First-principles data

amorphous SiO2 with 4.1 OH per nm², reaction O-H* + O-ZrCl3* → (O)2ZrCl2* + HCl (later ligand exchange; following O-H* + ZrCl4 → O-ZrCl3* + HCl; the grafted Zr is bonded to one O and one OH of the surface), 1.45 nm² cell
functional: r2SCAN+rVV10
remark: this method missed its lab check on barriers; a higher saddle may lie on the way; one patch of a glass that a learned potential made; the saddle may be that of another motion
barrier height: 0.54 eV
backward barrier from the adsorbed products: 0.00 eV
overall kinetic barrier for reaction and desorption (largest cumulative climb between any state and a later one): 0.92 eV

monoclinic hafnium oxide, H–N complex (H_{i}–N_{O}), 3-fold Hf-coordinated O site, mean distance 2.08 Å, total magnetic moment 0 μB for q = +2 and 1 μB for q = +1
functional: HSE06
remark: a lower electronic state was found; one charge is never the lowest (negative U); the carrier changes its orbital on the way; one vibration describes it poorly; such barriers missed their lab check, and real ones can be far lower
Marcus barrier for electron capture in charge state +2: 0.02 eV

benzaldehyde adsorbed on Mo(110), with half a layer of O in threefold hollows (2×1), molecular adsorbate, areal density 0.89 nm⁻²
functional: rev-vdW-DF2
remark: not checked against measurements
adsorption energy, defined as E(adsorbate/surface) − E(surface) − E(free adsorbate): -1.49 eV

clean Al(111), reaction Cl* + SiMe3* → SiMe3Cl (ligand's removal by a reducing agent's fragment; following SiMe3Cl → SiMe3* + Cl*; the grafted Si is bonded to one Al of the surface), surface supercell of 1.10 nm²
functional: rev-vdW-DF2//r2SCAN+rVV10
remark: not checked against measurements
barrier height: 1.21 eV
backward barrier from the adsorbed products: 0.92 eV